DFT results

At the HSE12s level, the (101) face of Al5 Co1 Pd4 (space group No. 123) (11.6 Å thick film) (remark: doubtful) shows a work function φ of 4.39 eV. According to r2SCAN+D3(BJ)-ATM, the (110) surface of Ti2Rh (space group I4/mmm) (4.3 Å film) has a work function φ of 4.17 eV.